First-principles data

With r2SCAN+rVV10, we obtain for the (010) face of B4Nb2Sc in #71 (6.7 Å thick layer) a density of states within about 0.2 eV of the Fermi level of 0.628 states/eV per atom. Calculations on Lu substituting for Zr (site 2 of 2) in HfZr2SiC4 in P3m1 (12.5% Lu) with HLE17 yield a computed widest gap near the Fermi level of 1.247 eV and a computed gap between filled and empty levels of 0.000 eV. With r2SCAN+D3(BJ), we obtain for Br6IrLi2 in #162 a bulk modulus of 18 GPa. Calculations on the (10-10) face of IrMn5 in #189 (15.1 Å thick layer) with OFR2 (remark: doubtful: it includes the strain energy of another functional's geometry) yield a surface energy of 3.3 J/m². With vdW-DF-C09, we obtain for a (110)-cut slab of Pt5Ta (film thickness ~14 Å, {311}-oriented with respect to the parent cubic axes, Pd in place of the outermost Pt) a computed band gap of 0.0 eV. Calculations on MoSSe in #160 with HISS yield an electron effective mass of 0.57 electron masses. Calculations on B2Ta3 in #127 with OFR2 yield a density of states within about 0.4 eV of the Fermi level of 0.283 states/eV per atom. With TM, we obtain for Sb3SnTe4Y8 in #166 a density of states within about 0.4 eV of the Fermi level of 0.359 states/eV per atom. With r2SCAN+D3(BJ), we obtain for Hf5Te4 in I4/m a formation energy of -0.8 eV per atom. Calculations on the F(B) defect in AlB2-type titanium diboride in #191 (sublattice concentration 1/16) with r²SCAN yield a density of states within about 0.4 eV of the Fermi level of 0.220 states/eV per atom. Calculations on LaVO4 in P21/c with GAM yield a formation energy of -2.7 eV per atom. With HSE06, we obtain for the (010) face of Ag8Cu in #2 (9.7 Å thick layer) a work function of 4.1 eV. With PBEsol, we obtain for the Cd(Te)[0] defect (site 4 of 7) in CdPb3Sn3Te7 in #1 (28-atom host supercell) a computed gap between filled and empty levels of 0.000 eV. With r2SCAN+D3(BJ), we obtain for a sheet of Bi4Sb2SeTe8 in Cm (1 layer) (remark: doubtful) an electron affinity of 4.4 eV. Calculations on the (100) face of NiPRh in #129 (8.7 Å thick layer) with PBEsol yield a computed band gap of 0.0 eV. Calculations on the (110) face of AgIr2Mg3 in #123 (11.2 Å thick layer) with HSE06 yield a work function of 4.3 eV. With rigid-ion Morse (force field), we obtain for the (110) face of zirconium germanate (ZrGeO4) in #141 (9.5 Å thick layer) a surface energy of 1.9 J/m². With MS-PBEl, we obtain for the (001) surface of BaIrO5 in P-1 (13.2 Å film) (remark: doubtful: it includes the strain energy of another functional's geometry) a surface energy of 0.3 J/m². With PET-OMAD-S (machine-learned potential), we obtain for CuZn6Zr2 in #164 (remark: without LO-TO splitting) a highest zone-center phonon of 275 cm⁻¹. With optB88-vdW, we obtain for the Zr(Sc) defect (14-fold site) in Ru4Sc3V in #123 (sublattice concentration 1/12) (remark: doubtful) a density of states within about 0.4 eV of the Fermi level of 0.579 states/eV per atom. Calculations on the (100) face of Ag3BaIn in #107 (10.0 Å thick layer) with r²SCAN yield a density of states within about 0.2 eV of the Fermi level of 0.376 states/eV per atom. With HSE06, we obtain for the (110) face of mercuric selenide (HgSe) in #31 (7.8 Å thick layer) a computed smallest direct gap of 1.517 eV. As measured, bulk HgSe (F-43m) has a band gap of 0.0 eV (zero-gap material). Calculations on the Lu(Ti) defect in ramsdellite titania in #62 (sublattice concentration 1/8) with HSE06 yield a computed widest gap near the Fermi level of 2.433 eV, a computed gap between filled and empty levels of 2.433 eV, a net spin moment of the cell of 1 μB and a largest spin moment on one atom of 0.739 μB. Experimentally, undoped TiO2 (phase not stated) has a band gap of 3.03 eV (300 K). With r2SCAN+rVV10, we obtain for the In(Pb) defect in O3PbRb2 in #62 (sublattice concentration 1/4) (remark: doubtful) a computed widest gap near the Fermi level of 1.370 eV. With HSE06, we obtain for Fe substituting for Co (site 2 of 4) in Zr3Co8In in P3m1 (1 in 24) a density of states within about 0.4 eV of the Fermi level of 0.388 states/eV per atom, a spin polarisation near the Fermi level of 0.80 %, a net spin moment of the cell of 37.16 μB and a largest spin moment on one atom of 3.259 μB. Calculations on a sheet of Pd2SeS3 in Pc (1 layer) with LDA yield an electron affinity of 4.8 eV. Calculations on BaSe2Zn in #84 with MACE-MPA-0 (machine-learned potential) yield a formation energy of -1.3 eV per atom. With r2SCAN+D3(BJ)-ATM, we obtain for HfO4V in #13 a computed band gap of 0.3 eV. With M05, we obtain for AlAsS4 in I-4 a computed band gap of 3.7 eV. With PBEsol, we obtain for a (100)-cut slab of AlGaMn4 (t_film ≈ 8 Å, surface ∥ parent {110}_tet, Cd replacing the outermost Al) (remark: doubtful) a magnetic moment of 0.0 μB per atom. Calculations on S3Se2Sn4Te3 in #156 with LDA yield a density of states within about 0.4 eV of the Fermi level of 0.292 states/eV per atom. Calculations on the Bi(Sn) defect in Al5Ba4CaSn in #187 (sublattice concentration 1/4) with PET-MAD-S 1.6 (machine-learned potential) yield a substitution energy of -0.8 eV.